DFT results

Ti–N bond cleavage in Ti(OH)$_{3}$-NH$_{2}$ (a cluster model of an oxidized titanium nitride surface) by HCl in aqueous solution, via initial addition of the incoming ligand to the metal, 1 M etchant as a preformed complex, 3 added explicit waters; ωB97M-V/SMD//B3LYP-D4 (remark: this method missed its lab check; the metal has fewer neighbors than in many solids, so may react far more easily than its film; the metal may hold too few waters; ωB97M-V's barriers on metals are below measured ones); ΔG‡ at 25 °C (maximum rise in G from the reactants or any prior minimum): 43.7 kJ mol⁻¹; lg(k/s⁻¹) per bond from Eyring theory at 25 °C and c(preassociated etchant) = 1 mol/L: 5.1
aqueous Si-N bond cleavage of SiF$_{2}$-NH in the SiF$_{2}$NH(SiH$_{2}$NH) ring (silicon nitride cluster model) by HF with H$_{3}$O⁺, with 3 extra water molecules treated explicitly, 1 mol L⁻¹ preassembled etchant, via an associative pathway; PBE0-D3(BJ)/SMD//B3LYP-D4 (remark: this method missed its lab check; rough, as its top isn't a saddle; ωB97M-V's Si-N barriers are far below those from measured etch rates); ΔG‡ at 25 °C (maximum rise in G from the reactants or any prior minimum): 28.9 kJ mol⁻¹; lg(k/s⁻¹) per bond from Eyring theory at 25 °C and c(preassociated etchant) = 1 mol/L: 7.7
the aqueous cleavage of the Si-Ge bond of SiH(GeH3)2-GeH3 (a cluster model of SiGe) by OH⁻ with N(CH3)4⁺, 3 further explicit waters, etchant at 1 mol/L, its parts already together, associative path; ωB97M-V/C-PCM//B3LYP-D4 (remark: this method missed its lab check; ωB97M-V's barriers for Ge and SiGe are far above those from measured etch rates); ΔG‡ at 25 °C (maximum rise in G from the reactants or any prior minimum): 42.8 kJ mol⁻¹; lg(k/s⁻¹) per bond from Eyring theory at 25 °C and c(preassociated etchant) = 1 mol/L: 5.3
H$_{3}$PO$_{4}$-mediated hydrolytic cleavage of the silicon–hydrogen bond of Si(SiH$_{3}$)$_{2}$(OH)-H (a molecular model of silicon) in water, 3 additional explicit water molecules, 1 M etchant, direct pathway without an adduct, not the lowest path found; PBE0-D3(BJ)/SMD//B3LYP-D4 (remark: this method missed its lab check); ΔG‡ at 25 °C (maximum rise in G from the reactants or any prior minimum): 101.7 kJ mol⁻¹